{"compound": "wurtzite GaN", "space_group": "P63mc", "system": "complex formed by interstitial fluorine and interstitial hydrogen (F_i–H_i), total spin moment of 1 μB in the +1 charge state and 0 μB in the 0 charge state, with a metastable structure in the 0 charge state", "method": "HSE06", "remark": "the same atoms are lower as another defect; from an extrapolated curve; such barriers missed their lab check, and real ones can be far lower", "Marcus barrier for electron capture in charge state +1 [eV]": 0.17, "height of the crossing point above the initial-state minimum in the configuration coordinate diagram, hole capture at q = 0 [eV]": 0.51, "activation barrier for capture of a hole at charge 0, Marcus model [eV]": 0.31}
{"compound": "β-Si3N4", "system": "complex formed by an aluminum substitutional on silicon and antisite silicon on the nitrogen sublattice (Al_Si–Si_N), 3-coordinate N site, mean N–Si bond length 1.73 Å, spin-only moments 0 μB (charge +2) and 1 μB (charge +1)", "method": "r²SCAN", "remark": "it has rearranged away from the named sites; one charge is never the lowest (negative U); such barriers missed their lab check, and real ones can be far lower", "Marcus barrier for electron capture in charge state +2 [eV]": 0.85, "height of the crossing point above the initial-state minimum in the configuration coordinate diagram, hole capture at q = +1 [eV]": 0.04, "activation barrier for capture of a hole at charge +1, Marcus model [eV]": 0.02}
{"compound": "baddeleyite (ZrO2)", "system": "selenium substitutional on oxygen (Se_O), 3-coordinate O site, mean O–Zr bond length 2.09 Å, spin-only moments 1 μB (charge +1) and 0 μB (charge 0)", "method": "DD-r2SCAN", "remark": "it has rearranged away from the named sites; one charge is never the lowest (negative U); such barriers missed their lab check, and real ones can be far lower", "Marcus barrier for electron capture in charge state +1 [eV]": 1.42}
{"compound": "monoclinic HfO2", "space_group": "P21/c", "system": "Si on Hf's site next to a vacancy of O, on the O site with 3 Hf neighbours at a mean 2.08 Å, net spin 0 μB at charge +2 and 1 μB at charge +1", "method": "HISS", "remark": "one charge is never the lowest (negative U); such barriers missed their lab check, and real ones can be far lower", "Marcus barrier for electron capture in charge state +2 [eV]": 0.01}
{"compound": "cubic BAs", "space_group": "F-43m", "system": "titanium substitutional on boron (Ti_B), total spin moment of 0 μB in the +1 charge state and 1 μB in the 0 charge state, with a metastable structure in the 0 charge state", "method": "HSE06", "remark": "it has rearranged away from the named sites; such barriers missed their lab check, and real ones can be far lower", "activation barrier for capture of a hole at charge 0, Marcus model [eV]": 0.57}
{"compound": "beta-Ga2O3", "system": "strontium substitutional on gallium (Sr_Ga), 6-coordinate Ga site, mean Ga–O bond length 2.00 Å, spin-only moments 1 μB (charge 0) and 0 μB (charge -1)", "method": "DD-r2SCAN", "remark": "the same atoms are lower as another defect; the host also self-traps holes; such barriers missed their lab check, and real ones can be far lower", "activation barrier for capture of a hole at charge -1, Marcus model [eV]": 0.02}
{"compound": "InGaZnO4", "space_group": "P2/m", "system": "complex formed by a tin substitutional on gallium and a tungsten substitutional on indium (Sn_Ga–W_In), cations ordered, In site, first shell of 6 O with mean distance 2.19 Å, m_tot = 1 μB at q = +3 and 2 μB at q = +2", "method": "HISS", "remark": "the same atoms are lower as another defect; the pair isn't bound at some charges; such barriers missed their lab check, and real ones can be far lower", "Marcus barrier for electron capture in charge state +3 [eV]": 0.01, "activation barrier for capture of a hole at charge +2, Marcus model [eV]": 0.63}
{"compound": "zircon-type ZrSiO4", "system": "aluminum substitutional on silicon (Al_Si), M_tot = 1 μ_B at q = 0, M_tot = 0 μ_B at q = -1", "method": "DD-r2SCAN", "remark": "the same atoms are lower as another defect; the carrier changes its orbital on the way; such barriers missed their lab check, and real ones can be far lower", "activation barrier for capture of a hole at charge -1, Marcus model [eV]": 0.00}
{"compound": "rutile TiO2", "space_group": "P42/mnm", "system": "gold substitutional on titanium (Au_Ti), total spin moment of 1 μB in the -2 charge state and 0 μB in the -3 charge state, with a metastable structure in the -2 charge state", "method": "HISS", "remark": "depends on the cell's size; the host also self-traps holes; a lower state was found; such barriers missed their lab check, and real ones can be far lower", "activation barrier for capture of a hole at charge -3, Marcus model [eV]": 1.80}
{"compound": "4H-SiC", "system": "complex formed by a sulfur substitutional on carbon and a carbon vacancy defect (S_C–v_C), at the h site of C and the k site of C, spin moment 0 μB in charge state +2 and 1 μB in charge state +1", "method": "HISS", "remark": "such barriers missed their lab check, and real ones can be far lower", "Marcus barrier for electron capture in charge state +2 [eV]": 0.33, "height of the crossing point above the initial-state minimum in the configuration coordinate diagram, hole capture at q = +1 [eV]": 0.80, "activation barrier for capture of a hole at charge +1, Marcus model [eV]": 0.31}
{"compound": "alpha-quartz SiO2", "space_group": "P3221", "system": "C on Si's site next to interstitial H, net spin 0 μB at charge +1 and 1 μB at charge 0, in a metastable form at charge +1", "method": "HISS", "remark": "it has rearranged away from the named sites; one charge is never the lowest (negative U); other motions may carry the capture; one vibration describes it poorly; such barriers missed their lab check, and real ones can be far lower", "Marcus barrier for electron capture in charge state +1 [eV]": 0.08}
{"compound": "diamond-cubic Ge", "space_group": "Fd-3m", "system": "P on Ge's site next to a vacancy of Ge, net spin 1 μB at charge -2 and 0 μB at charge -3", "method": "HISS", "remark": "other motions may carry the capture; the carrier moves to other atoms on the way, and a lower barrier may exist; such barriers missed their lab check, and real ones can be far lower", "activation barrier for capture of a hole at charge -3, Marcus model [eV]": 1.00}